Calculated properties

At the DFT-r2SCAN level, tantalum impurity at the CSL Σ3 (112)[1-10] symmetric tilt boundary in face-centred cubic iridium (solute at the Ir site with the most free volume, 1 atom per 0.72 nm²) (remark: this method missed its lab check) shows a segregation energy relative to a substitutional site in bulk Ir (negative = favorable segregation) of 0.23 eV.

According to RPBE, interfacial Mn at coincident Ir(111)/w-AlN(000-1) (N-terminated) (interfacial solute density of one atom per 0.77 nm², 4:3 surface cells in coincidence at 30°, AlN side strained by 1% and 1%) (remark: not checked against measurements; an idealized interface, with no sites tried inside the AlN) has an E_seg,min (from a bulk Ir substitutional site, negative if bound) of -0.37 eV.